Calculated properties

GGA-PBE predicts that orthorhombic CsAlGeSe4 [I222, orthorhombic] has a mean atomic volume of 37.3 Å^3/atom.

GGA-PBE gives tetragonal La2Mg [I4/mmm, tetragonal] a site magnetic moment (max.) of 0.12 μ_B, a magnetization of 0.05 T, an abs(P(E_F)) of 8 % and an E(lowest non-FM order) − E(FM) of 2 meV per magnetic atom.

r²SCAN+U predicts that hexagonal MnZrF6 [P6_3/mmc, hexagonal] has a mean atomic volume of 17.4 Å^3/atom.

r²SCAN+U+rVV10 gives monoclinic MnVBr6 [C2, monoclinic] a mean atomic volume of 27.8 Å^3/atom.